{"formula": "orthorhombic ordered PbHf0.5Ti0.5O3", "sg": "Pmm2", "xc": "SevenNet-l3i5 (machine-learned potential)", "remark": "without LO-TO splitting", "highest Γ-point phonon frequency [cm⁻¹]": 688}
{"formula": "rhombohedral calcium zirconium oxide (CaZr4O8)", "sg": "R-3m", "xc": "SevenNet-0 (machine-learned potential)", "bulk modulus [GPa]": 62}
{"formula": "C", "sg": "R-3m", "case": "+1% biaxial strain in the (0001) plane", "xc": "rev-vdW-DF2", "min. optical phonon freq. at Γ (imag. as negative) [cm⁻¹]": 11.43}
{"formula": "tetragonal ordered ZnS0.8Te0.2", "sg": "I-4m2", "case": "under biaxial strain of -1.5% in the (001) plane", "xc": "SevenNet-l3i5 (machine-learned potential)", "strain energy per atom [meV/atom]": 2.162, "half-trace of the in-plane stress tensor (compression negative) [GPa]": -1.068}
{"formula": "AlIn3O6", "sg": "R3", "case": "-1.6% biaxial strain in the (11-20) plane", "xc": "GGA-PBE", "cell parameter along the c axis [Å]": 14.03, "volumetric mass density [g/cm^3]": 6.611, "mean nearest-neighbor separation [Å]": 2.001, "d_min(O–first shell) [Å]": 1.910, "distance from O to its farthest first-shell neighbor [Å]": 2.313, "strain perpendicular to the (11-20) plane [%]": 1.307}
{"formula": "trigonal indium gallium aluminum antimonide (InGaAlSb3)", "sg": "P3m1", "case": "uniaxial ε_[1-100] = +2.25%, ε⊥ = 0", "xc": "PET-OMat-S (machine-learned potential)", "strain energy per atom [meV/atom]": 3.820, "σ_uniaxial (tensile > 0) [GPa]": 1.661}
{"formula": "rhombohedral CuMnSeTe", "sg": "R3m", "xc": "PET-OMat-S (machine-learned potential)", "remark": "not the ground state", "stiffness matrix element C44 [GPa]": 22.25, "Poisson's ratio (Hill)": 0.329, "polycrystalline longitudinal sound velocity [km/s]": 3.808, "vt (polycrystal) [km/s]": 1.923, "Debye temperature ΘD from the average sound velocity [K]": 236.4}
{"formula": "monoclinic CrMnPGe", "sg": "Cm", "xc": "LAK", "remark": "doubtful", "DOS near EF (about ±0.4 eV) [states/eV per atom]": 0.423, "largest atomic spin magnetic moment [μB]": 2.683}